Computed values

derived from DFT (r2SCAN) gives Li2Ti3O7 (P21/m) a band gap of the r2SCAN starting point for G0W0 of 3.55 eV. derived from DFT (r2SCAN) gives SrBiO3 (P21/c) a band gap of the r2SCAN starting point for G0W0 of 0.72 eV.